{"compound": "thermal-mode ALD Co on Co(0001) (precursor: Co(CH2CHCH2)(CO)3, co-reactant: H2O2)", "system": "doses: 10 Pa for 2 s then 100 Pa for 10 s, with 5 s purges", "method": "a mean-field microkinetic model on optB88-vdW//rev-vdW-DF2 (worse than guessing on published processes)", "remark": "this model missed its lab check; the model has no sink for the precursor's carbon, so any that stays limits growth; saturation is unsure, as dense layers rebuild the surface; self-limited growth, with solid C favoured", "net growth per cycle (GPC) of Co at 200 °C [atoms/nm²]": 0.59}
{"compound": "thermal ALD, film: CoSi2, starting surface: CoSi2(110), mixed Co/Si termination, pulse sequence: CoH(PF3)4, SiH3N(CH3)2", "system": "doses: 10 Pa for 2 s then 100 Pa for 10 s, with 5 s purges", "method": "a mean-field microkinetic model on r2SCAN+rVV10//rev-vdW-DF2 (worse than guessing on published processes)", "remark": "this model missed its lab check; growth from the precursor alone may be false; some by-products' volatility is assumed; saturation is unsure, as dense layers rebuild the surface; no growth of CoSi2, with solid C favoured; that may be false, as this functional puts deposition too far uphill", "net growth per cycle (GPC) of Co at 400 °C [atoms/nm²]": 0.00, "net growth per cycle (GPC) of Si at 400 °C [atoms/nm²]": 0.00}